Computed values

Within r2SCAN meta-GGA, Ni$_3$Ga$_2$Al (P$\bar{3}$m1, trigonal) is found to have a density of states within about 0.2 eV of the Fermi level of 0.418 states/eV per atom, a Drude plasma energy (mean over directions) of 7.214 eV, a Drude plasma energy (in the basal plane) of 7.256 eV, a Drude plasma energy (along c) of 7.129 eV, a resistivity times mean free path, ρλ (mean over directions) of 7.337 10⁻¹⁶ Ω m² and a resistivity times mean free path, ρλ (in the basal plane) of 7.248 10⁻¹⁶ Ω m². Within SG4, Ti$_2$Sn (Cmmm, orthorhombic) is found to have a density of states within about 0.2 eV of the Fermi level of 1.056 states/eV per atom. CaZrGa (P4/nmm, tetragonal) was studied in HSE06 hybrid DFT, where its density of states within about 0.2 eV of the Fermi level equals 0.452 states/eV per atom, its shear modulus (Hill average) equals 20.23 GPa, its Young's modulus (Hill average) equals 53.31 GPa, its elastic constant C11 equals 85.39 GPa, its elastic constant C12 equals 11.89 GPa and its elastic constant C13 equals 45.23 GPa. In3AsSb2 (P3m1) was studied in DFT (PBEsol), where its density of states within about 0.2 eV of the Fermi level equals 0.048 states/eV per atom, its shear modulus (Hill average) equals 21.71 GPa, its Young's modulus (Hill average) equals 56.32 GPa, its elastic constant C11 equals 78.99 GPa, its elastic constant C12 equals 31.83 GPa and its elastic constant C13 equals 27.19 GPa. Within DFT-LDA, Li$_3$YSb$_2$ (P$\bar{3}$m1, trigonal) is found to have a density of states within about 0.2 eV of the Fermi level of 0.062 states/eV per atom. Within vdW-DF3-opt1, V2Se (P4/nmm) is found to have a density of states within about 0.2 eV of the Fermi level of 0.847 states/eV per atom. Within r2SCAN meta-GGA, Y$_2$NiAg (Amm2, orthorhombic) is found to have a density of states within about 0.2 eV of the Fermi level of 0.634 states/eV per atom and a mean Fermi velocity of 4.136 10⁵ m/s. AuYTe$_2$ (R3m, rhombohedral) (fixed AgYTe$_2$ cell) was studied in rVV10, where its density of states within about 0.2 eV of the Fermi level equals 0.092 states/eV per atom. Within r²SCAN+SOC, ZrZn$_2$ (P$\bar{6}$2m, hexagonal) (remark: doubtful: the average over energy may be far from the value at the Fermi level itself, and can even change the other way) is found to have a density of states within about 0.2 eV of the Fermi level of 0.315 states/eV per atom. MoAs$_2$ (C2/m, monoclinic) (fixed TaAs$_2$ cell) was studied in r2SCAN meta-GGA, where its density of states within about 0.2 eV of the Fermi level equals 0.419 states/eV per atom. Within r2SCAN meta-GGA, AlZr$_4$InC$_2$ (P$\bar{6}$m2, hexagonal) is found to have a density of states within about 0.2 eV of the Fermi level of 0.286 states/eV per atom. MoNi$_4$ (I4/m, tetragonal) (+3% (001) biaxial strain) was studied in DFT-LDA, where its density of states within about 0.2 eV of the Fermi level equals 0.936 states/eV per atom, its energy relative to the unstrained cell equals 15.49 meV/atom and its mean in-plane stress, positive in tension equals 7.320 GPa. Within DFT (PBEsol), Sc3RhZn2 (P4/mmm) is found to have a density of states within about 0.2 eV of the Fermi level of 0.754 states/eV per atom. Sn$_3$TeS$_2$Se$_3$ (P3m1, trigonal) (fixed Pt$_3$TeS$_2$Se$_3$ cell) was studied in DFT-LDA, where its density of states within about 0.2 eV of the Fermi level equals 0.221 states/eV per atom. V8Ir (I4/mmm) was studied in SCAN+rVV10, where its density of states within about 0.2 eV of the Fermi level equals 1.072 states/eV per atom. MgRhCuSn (F$\bar{4}$3m, cubic) was studied in rev-vdW-DF2, where its density of states within about 0.2 eV of the Fermi level equals 0.412 states/eV per atom and its mean Fermi velocity equals 7.933 10⁵ m/s. Within r²SCAN-L, ZrNbGaC (P6$_3$mc, hexagonal) is found to have a density of states within about 0.2 eV of the Fermi level of 0.308 states/eV per atom. Within vdW-DF3-opt1, MoIr$_2$ (Cmcm, orthorhombic) is found to have a density of states within about 0.2 eV of the Fermi level of 0.644 states/eV per atom. MnCu$_2$Al Heusler alloy was studied in TM, where its density of states within about 0.2 eV of the Fermi level equals 0.324 states/eV per atom, its mean Fermi velocity equals 7.659 10⁵ m/s, its spin polarisation near the Fermi level equals 1.07 % and its largest spin moment on one atom equals 3.438 μB. When it is measured, the ordered moment is 4 μB (Heusler, for Mn). Within DFT-LDA, Cd$_4$S$_2$SeTe (C2/m, monoclinic) is found to have a density of states within about 0.2 eV of the Fermi level of 0.205 states/eV per atom. Within MN15-L, BaYTe2 (P4/mmm) is found to have a density of states within about 0.2 eV of the Fermi level of 0.442 states/eV per atom and a mean Fermi velocity of 6.218 10⁵ m/s. Within r2SCAN meta-GGA, Y2Pd4SnSi3 (Amm2) is found to have a density of states within about 0.2 eV of the Fermi level of 0.411 states/eV per atom. Within optB88-vdW, Y3TeS2 (P-3m1) is found to have a density of states within about 0.2 eV of the Fermi level of 0.529 states/eV per atom. TiTaGe (I4/mmm) was studied in DFT (PBEsol), where its density of states within about 0.2 eV of the Fermi level equals 0.555 states/eV per atom, its shear modulus (Hill average) equals 39.54 GPa, its Young's modulus (Hill average) equals 109.5 GPa, its elastic constant C11 equals 189.9 GPa, its elastic constant C12 equals 187.8 GPa and its elastic constant C13 equals 86.35 GPa. YZr2Cu (P4mm) was studied in HISS+SOC, where its density of states within about 0.2 eV of the Fermi level equals 0.650 states/eV per atom and its mean Fermi velocity equals 3.321 10⁵ m/s. Within optB86b-vdW, AgAl$_5$ (C2/m, monoclinic) (fixed NiAl$_5$ cell) is found to have a density of states within about 0.2 eV of the Fermi level of 0.366 states/eV per atom. RhSn$_2$ (I4/mcm, tetragonal) (+3% (110) biaxial strain) was studied in WC, where its density of states within about 0.2 eV of the Fermi level equals 0.449 states/eV per atom, its energy relative to the unstrained cell equals 20.95 meV/atom and its mean in-plane stress, positive in tension equals 5.273 GPa. Zr3IrCoNiAl3 (P-6) was studied in LDA (VWN), where its density of states within about 0.2 eV of the Fermi level equals 0.531 states/eV per atom. ordered Si$_{1.5}$Ge$_{0.5}$C (I$\bar{4}$m2, tetragonal) was studied in HSE06 hybrid DFT, where its density of states within about 0.2 eV of the Fermi level equals 0.158 states/eV per atom. Ba$_2$MgAl$_7$ (P$\bar{4}$m2, tetragonal) (fixed Ba$_2$ZnAl$_7$ cell) was studied in HSE03 (remark: doubtful), where its density of states within about 0.2 eV of the Fermi level equals 0.239 states/eV per atom. Within r2SCAN meta-GGA, alpha-Sr$_2$VO$_4$ (I4/mmm, tetragonal) (+3% (001) biaxial strain) is found to have a density of states within about 0.2 eV of the Fermi level of 0.470 states/eV per atom, a spin polarisation near the Fermi level of 99.94 %, a largest spin moment on one atom of 0.875 μB and an energy relative to the unstrained cell of 16.87 meV/atom. Within HSE06 hybrid DFT, Ta5Cr (C2/m) (-1% uniaxial strain along [001]) is found to have a density of states within about 0.2 eV of the Fermi level of 0.858 states/eV per atom, an energy relative to the unstrained cell of 1.108 meV/atom and a uniaxial stress, positive in tension of -1.805 GPa.